First-principles data

Crystal; Space group; System; Method; Remark; Result
Ca7PbO8; Fm-3m; -; DFT-r2SCAN; -; bulk elastic modulus 114 GPa
Mg4CrZn5Sn6As16; P-4, no. 81; -; r²SCAN+rVV10; -; "highest magnetic moment on any atom 2.48 Bohr magnetons; μ_0M_s 0.00 T; absolute spin polarisation at the Fermi level 0.00 %; E(lowest non-FM order) − E(FM) -7 meV per magnetic atom"
Ba3GeI2; C2/m, no. 12; -; DFT-r2SCAN; -; bulk elastic modulus 20 GPa
TiAl8C7; R-3m, no. 166; -; DFT-r2SCAN; -; net magnetic moment μ 0.00 μB/atom
B14As3P11; R3m, no. 160; -; r²SCAN+rVV10; -; volume 12.0 A^3/atom
Ba2SrTeO6; I4/m; (001) surface; r²SCAN+rVV10; "from the mean of two faces 0.5 eV apart; about 1.5 eV more on a face of like energy"; "E_vac − E_CBM (semilocal DFT) 0.44 eV; semilocal IP 4.81 eV"
NiCrP2S6; P2_1, no. 4; -; r²SCAN+rVV10; -; "D_calc 3.19 g/cc; energy above the convex hull of competing phases 59 meV/atom; energy of cohesion 3.92 eV atom⁻¹"
Li4CdSi2Te3Se4; C2, no. 5; -; r²SCAN+rVV10; -; net magnetic moment μ 0.00 μB/atom
Cs3SbSe3; P213; -; DFT-HSE06; -; "calculated minimum direct band gap 3.09 eV; calculated E_g^SOC 3.00 eV"
AgI; Fm-3m; (331) surface; r²SCAN+rVV10; -; ionization potential (IP) 5.74 eV
CoRu15Si16; Fm-3m; -; DFT-r2SCAN; -; heat of formation -0.61 eV atom⁻¹
MgIn2SiP4; Pc, no. 7; -; DFT-HSE06; -; calculated band gap 2.05 eV
YFeGe2; P21/m; -; DFT-r2SCAN; -; "modulus of rigidity (G) 41 GPa; E-modulus 107 GPa"
CoNi2Al3Si4(111) surface; I4/mmm, no. 139; nonmagnetic calculation; DFT-r2SCAN; -; surface energy σ 1.43 J m⁻²
Ir3CuSn4; Pmn2_1, no. 31; -; DFT-r2SCAN; -; bulk elastic modulus 145 GPa
Mg3Pd20Si6; Fm-3m, no. 225; -; DFT-r2SCAN; -; "D_calc 8.98 g/cc; energy above the convex hull of competing phases 6 meV/atom; energy of cohesion 4.63 eV atom⁻¹; DOS at E_F 0.36 per eV per atom"
CsNa2TlHfO4; Ima2, no. 46; -; r²SCAN+rVV10; -; net magnetic moment μ 0.00 μB/atom
Cs2Cu6S5; I4/mmm, no. 139; -; DFT-r2SCAN; -; "modulus of rigidity (G) 24 GPa; E-modulus 61 GPa"
AgGaSi3H2Br3; C2/m, no. 12; -; DFT-r2SCAN; -; net magnetic moment μ 0.00 μB/atom
YInTe2; R-3m, no. 166; -; r²SCAN+rVV10; -; "D_calc 5.70 g/cc; energy above the convex hull of competing phases 17 meV/atom; energy of cohesion 4.13 eV atom⁻¹"
(HCl)(PF5)7; Amm2, no. 38; -; r²SCAN+rVV10; -; bulk elastic modulus 12 GPa
TiWPd6; P6_3/mmc, no. 194; -; DFT-r2SCAN; -; heat of formation -0.29 eV atom⁻¹
AgCuMgSiS4; Pc; -; DFT-HSE06; -; heat of formation -0.82 eV atom⁻¹
defect chalcopyrite cadmium indium telluride; -; -; r²SCAN+rVV10; -; "modulus of rigidity (G) 15 GPa; E-modulus 38 GPa"
Hf2BN; Cmcm, no. 63; -; DFT-r2SCAN; -; volume 12.3 A^3/atom
Cs2TiP4O13; P-1, no. 2; -; DFT-r2SCAN; -; "self-trapped electron level depth 1.95 eV; electron self-trapping energy 0.93 eV"
Cu4CdZnGe2O8; P2; -; DFT-HSE06; -; "calculated minimum direct band gap 2.03 eV; calculated E_g^SOC 1.87 eV"
CaBe2N2; I4/mcm, no. 140; -; r²SCANh; -; heat of formation -1.25 eV atom⁻¹
MnFe2B(111) surface; Pnma, no. 62; -; DFT-r2SCAN; -; surface energy σ 2.57 J m⁻²
Sc5Ni2Sb; I4/mcm; -; DFT-r2SCAN; the magnetic order is undecided; net magnetic moment μ 0.05 μB/atom
Na3Sb2Te2O12F; Cm, no. 8; -; DFT-r2SCAN; -; heat of formation -1.59 eV atom⁻¹
RuP (ruthenium monophosphide); P2_13, no. 198; -; DFT-r2SCAN; -; heat of formation -0.51 eV atom⁻¹